Computed values

## ordered W0.5Mo0.5Te2 (space group C2/m), ultrathin sheet, 3L
PBE+D3(BJ) results
calculated band gap: 0.80 eV

## SnSi2CGe2 (space group Imm2), (010) face, film 3.8 angstroms in thickness
DFT-LDA results
calculated band gap: 0.00 eV

## zinc-blende InP (space group F-43m)
AM05 results
calculated band gap: 0.70 eV
measured: band gap = 1.42 eV (zincblende, direct)

## wurtzite aluminium phosphide
PBE0@PBE results
calculated band gap: 3.34 eV
measured: AlP (zinc blende, F-43m): band gap = 2.43 eV (298 K)

## MnPBr (space group Pca21), (100) face, film 11.7 angstroms in thickness
DFT-LDA results
remark: not the ground state
calculated band gap: 0.00 eV

## TaWMo, (010)-cut slab, film thickness ~14 Å, plane indexed on the ordered lattice, Re replacing the outermost Mo atoms
AM05 results
calculated band gap: 0.00 eV

## Ga3AlP3As (space group R3m), (11-20) surface, 3.9 Å film
DFT (PBE) results
calculated band gap: 1.89 eV

## L21 ScCu2In, (110) face, film 6.8 angstroms in thickness
WC results
calculated band gap: 0.00 eV